Relaxed structures from a DFT study of N2 adsorbed on Ir(111) precovered with 3.1 acac per nm²

They can include metastable forms and reference structures, such as a clean host or a free molecule. Learned potentials proposed many of the starting structures, and made any amorphous part.

A slab (C25H35Ir150O10), relaxed in rev-vdW-DF2 with the first 100 atoms held:
220
Lattice="13.643 0 0 -6.8215 11.8152 0 0 0 30" pbc="T T F"
Ir 1.364 0.788 6
Ir 4.093 0.788 6
Ir 6.821 0.788 6
Ir 9.55 0.788 6
Ir 12.279 0.788 6
Ir 0 3.151 6
Ir 2.729 3.151 6
Ir 5.457 3.151 6
Ir 8.186 3.151 6
Ir 10.914 3.151 6
Ir -1.364 5.514 6
Ir 1.364 5.514 6
Ir 4.093 5.514 6
Ir 6.822 5.514 6
Ir 9.55 5.514 6
Ir -2.729 7.877 6
Ir 0 7.877 6
Ir 2.729 7.877 6
Ir 5.457 7.877 6
Ir 8.186 7.877 6
Ir -4.093 10.24 6
Ir -1.364 10.24 6
Ir 1.364 10.24 6
Ir 4.093 10.24 6
Ir 6.822 10.24 6
Ir 0 0 8.228
Ir 2.729 0 8.228
Ir 5.457 0 8.228
Ir 8.186 0 8.228
Ir 10.914 0 8.228
Ir -1.364 2.363 8.228
Ir 1.364 2.363 8.228
Ir 4.093 2.363 8.228
Ir 6.822 2.363 8.228
Ir 9.55 2.363 8.228
Ir -2.729 4.726 8.228
Ir 0 4.726 8.228
Ir 2.729 4.726 8.228
Ir 5.457 4.726 8.228
Ir 8.186 4.726 8.228
Ir -4.093 7.089 8.228
Ir -1.364 7.089 8.228
Ir 1.364 7.089 8.228
Ir 4.093 7.089 8.228
Ir 6.821 7.089 8.228
Ir -5.457 9.452 8.228
Ir -2.729 9.452 8.228
Ir 0 9.452 8.228
Ir 2.729 9.452 8.228
Ir 5.457 9.452 8.228
Ir 0 1.575 10.456
Ir 2.729 1.575 10.456
Ir 5.457 1.575 10.456
Ir 8.186 1.575 10.456
Ir 10.914 1.575 10.456
Ir -1.364 3.938 10.456
Ir 1.364 3.938 10.456
Ir 4.093 3.938 10.456
Ir 6.822 3.938 10.456
Ir 9.55 3.938 10.456
Ir -2.729 6.301 10.456
Ir 0 6.301 10.456
Ir 2.729 6.301 10.456
Ir 5.457 6.301 10.456
Ir 8.186 6.301 10.456
Ir -4.093 8.665 10.456
Ir -1.364 8.665 10.456
Ir 1.364 8.665 10.456
Ir 4.093 8.665 10.456
Ir 6.821 8.665 10.456
Ir -5.457 11.027 10.456
Ir -2.729 11.027 10.456
Ir 0 11.027 10.456
Ir 2.729 11.027 10.456
Ir 5.457 11.027 10.456
Ir 1.364 0.788 12.684
Ir 4.093 0.788 12.684
Ir 6.821 0.788 12.684
Ir 9.55 0.788 12.684
Ir 12.279 0.788 12.684
Ir 0 3.151 12.684
Ir 2.729 3.151 12.684
Ir 5.457 3.151 12.684
Ir 8.186 3.151 12.684
Ir 10.914 3.151 12.684
Ir -1.364 5.514 12.684
Ir 1.364 5.514 12.684
Ir 4.093 5.514 12.684
Ir 6.822 5.514 12.684
Ir 9.55 5.514 12.684
Ir -2.729 7.877 12.684
Ir 0 7.877 12.684
Ir 2.729 7.877 12.684
Ir 5.457 7.877 12.684
Ir 8.186 7.877 12.684
Ir -4.093 10.24 12.684
Ir -1.364 10.24 12.684
Ir 1.364 10.24 12.684
Ir 4.093 10.24 12.684
Ir 6.822 10.24 12.684
Ir 5.462 0.011 14.905
Ir 8.176 0.02 14.916
Ir 10.914 0.005 14.9
Ir 1.368 2.377 14.899
Ir 4.095 2.369 14.908
Ir 6.821 2.364 14.908
Ir 9.554 2.358 14.909
Ir 12.271 2.372 14.94
Ir -2.722 4.731 14.912
Ir -0.001 4.719 14.939
Ir 2.725 4.731 14.901
Ir 5.435 4.731 14.929
Ir 8.186 4.758 14.924
Ir -1.368 7.076 14.902
Ir 1.348 7.08 14.895
Ir 4.089 7.118 14.934
Ir 6.795 7.08 14.94
Ir 9.539 7.099 14.943
Ir -2.747 9.444 14.884
Ir 8.175 9.447 14.897
Ir -0.001 9.47 14.895
Ir 2.735 9.457 14.888
Ir 5.449 9.47 14.935
Ir -4.112 11.809 14.881
Ir 6.814 11.813 14.899
Ir -1.347 8.687 17.047
Ir 1.345 8.652 17.03
Ir -2.725 11.028 17.033
Ir 2.719 1.526 17.053
Ir 0.058 1.581 17.067
Ir 8.216 1.597 17.103
Ir 4.112 3.861 17.094
Ir 9.554 3.91 17.058
Ir 6.84 3.96 17.057
Ir -2.723 6.287 17.128
Ir 0.016 6.299 17.096
Ir 2.711 6.328 17.102
Ir 5.42 6.278 17.138
Ir -4.022 8.691 17.096
Ir 4.077 8.698 17.13
Ir 6.819 8.66 17.087
Ir 0.002 10.998 17.128
Ir 2.705 11.019 17.074
Ir 5.521 11.06 17.078
Ir 10.922 1.526 17.242
Ir 5.465 1.551 17.153
Ir -1.346 3.903 17.159
Ir 1.426 3.94 17.216
Ir 8.18 6.291 17.156
Ir -5.431 10.987 17.215
O 3.621 3.687 19.07
C 2.399 4.346 19.144
C 2.697 5.877 19.139
C 7.153 8.912 19.132
O -4.126 9.211 19.083
C -5.311 9.934 19.141
C 2.999 11.243 19.128
O 5.383 11.445 19.059
C 11.052 0.375 19.161
O -0.15 6.604 19.223
C 5.618 1.439 19.29
O 7.99 1.895 19.257
O -1.633 4.059 19.303
C -2.538 6.295 19.255
O 5.097 6.28 19.265
O 8.017 6.635 19.276
O 3.83 8.961 19.275
O -0.196 11.063 19.296
C 6.808 2.3 19.523
C -1.299 7.069 19.527
H 6.275 9.358 19.626
H 2.15 11.75 19.604
H 4.726 1.896 19.739
H 1.888 6.415 19.654
H -3.396 6.803 19.709
C 5.885 0.1 19.844
C -2.369 4.938 19.811
C 3.985 6.144 19.827
C 7.558 7.663 19.829
C 3.237 9.947 19.787
H 1.358 2.741 20.137
H 7.392 4.299 20.085
H -4.505 11.685 20.108
H 5.633 3.949 20.236
H 11.966 1.958 20.295
C 1.55 3.814 20.285
H 0.59 4.343 20.334
H -2.299 8.807 20.291
H -0.497 8.889 20.304
C -5.314 10.956 20.265
H -6.273 11.49 20.29
C 11.098 1.291 20.365
H 10.178 1.886 20.427
C 6.643 3.541 20.355
C -1.37 8.243 20.453
H 9.543 4.358 20.884
H -2.535 11.208 21.047
C 10.588 4.633 21.113
H 1.615 9.712 21.124
H 2.083 3.943 21.247
C 2.716 9.778 21.186
H -5.155 10.453 21.241
C -1.51 11.593 21.195
H 11.196 0.679 21.284
C 3.99 6.158 21.332
C 7.519 7.64 21.332
H 6.788 3.256 21.417
H -1.369 7.863 21.495
H 11.065 3.79 21.625
H 4.084 5.112 21.676
H 3.044 6.548 21.729
H 7.486 6.609 21.709
H 4.843 6.727 21.721
H 8.446 8.119 21.697
H 6.676 8.227 21.719
H 3.107 8.868 21.655
H -0.922 10.815 21.697
H 5.239 0.676 21.823
H -3.085 5.52 21.762
H 2.949 10.662 21.799
